Simulation summary

amorphous gallium-zinc oxide (1:2 Ga:Zn), O atom (neighbours Zn at 1.93 Å (which has 4 O), Ga at 2.00 Å (5 O), Zn at 2.01 Å (4 O), Zn at 2.04 Å (5 O)), no defects, quench #5, broadening = 1 eV, energy calibrated to expt. ZnO peak
functional: r2SCAN with a full core hole
remark: not checked against measurements; a learned potential made the glass
peak cross-section of the O K-edge absorption (1st of 3 peaks): 0.85 Mb
peak cross-section of the O K-edge absorption (2nd of 3 peaks): 0.78 Mb
peak cross-section of the O K-edge absorption (3rd of 3 peaks): 0.73 Mb

zinc blende Si$_{0.5}$Ge$_{0.5}$, oxygen-vacancy pair (O$_{\mathrm{i}}$–Va$_{\mathrm{Si}}$), alloy with ordered site occupancy, spin-only moment 0 μ_B at charge state 0, 1 μ_B at charge state -1
functional: r2SCAN
remark: the same atoms are lower as another defect
mass-weighted displacement ΔQ between the charge states (0/-1): 1.91 amu^½ Å
largest displacement of an atom between the charge states (0/-1): 0.10 Å

slab model of the tetragonal HfO$_2$ (001) surface (P42/nmc, free-standing, 6 cation layers), indexed in a 3.6 × 3.6 × 5.2 Å basis, double-sided H$_2$O adsorption, 4 per side per 25 Å² cell
functional: r2SCAN+rVV10
remark: not checked against measurements; it may have no barrier to the lower form; only metastable
mean bond length in cation layer 1 (counted from the surface, mean of both faces): 2.148 Å
mean bond length in cation layer 2 (counted from the surface, mean of both faces): 2.144 Å
mean bond length in cation layer 3 (counted from the surface, mean of both faces): 2.144 Å

F at the Ru(0001)/Ti(0001) coincidence interface, area per solute 1.01 nm², surface cell ratio 16:13, relative rotation 13.9°, residual Ti strain 2.2% / 2.2%
functional: r2SCAN
remark: this method missed its lab check; an idealized interface, with no sites tried inside the Ti; a lower structure may exist; a lower, rearranged form isn't counted; the conductor would break within itself first
Rice-Wang change in the work of separation per solute atom (negative if embrittling) (solute on the Ti fracture surface): -2.08 eV
change in the work of separation per area (solute on the Ti fracture surface): -0.33 J/m²